Crystal	System	Theory	sum of the net atomic Bader charges over the adsorbate [e]	Work function shift upon adsorption [eV]
RuCp2 adsorbed on Ru(0001), with a full layer of H in fcc hollows	coverage 0.99 per nm², intact	r2SCAN+rVV10	0.06	-0.55